Computed values

Tl3InCu2Cl4Br4 in Amm2, orthorhombic | PET-OMAD-S (machine-learned potential) | formation energy: -0.73 eV per atom
LaIrSbO in P4/nmm | SevenNet-l3i5 (machine-learned potential) | formation energy: -1.71 eV per atom
Sc2Cu2In in P4/mbm, tetragonal | optB86b-vdW (remark: doubtful: it includes the strain energy of another functional's geometry) | formation energy: -0.40 eV per atom
Ti2Pd2Sn in R-3m | WC (remark: doubtful: it includes the strain energy of another functional's geometry) | formation energy: -0.55 eV per atom
ZnHgSSe in Cc, monoclinic | r²SCAN (remark: doubtful: it includes the strain energy of another functional's geometry) | formation energy: -0.59 eV per atom
Sc5Sb4Bi in Immm, orthorhombic | optB88-vdW (remark: doubtful: it includes the strain energy of another functional's geometry) | formation energy: -0.95 eV per atom
Nb2Au3 in I4/mmm, tetragonal | SevenNet-0 (machine-learned potential) | formation energy: -0.16 eV per atom
Pt4NiAlCo4 in Cmmm, orthorhombic | r2SCAN+rVV10 | formation energy: -0.29 eV per atom